DFT results

Task: estimate the DFT-r2SCAN result for LaCF (C2/m, monoclinic).
Answer: density 5.67 g/cm³, energy above competing phases -23 meV/atom, cohesive energy 6.36 eV/atom and states at Fermi level 0.26 per eV per atom

Q: What does DFT-r2SCAN give for La2SnSe (R-3m)?
A: The density is 6.07 g/cm³, the energy above competing phases is 33 meV/atom, the cohesive energy is 4.98 eV/atom and the states at Fermi level is 0.27 per eV per atom.